Computed values

| Compound | Space group | System | Theory | Magnetic moment per atom [Bohr magnetons per atom] |
|---|---|---|---|---|
| Zr2VN3 | P-3m1 | on the lattice of Zr2NbN3 | WC | 0.16 |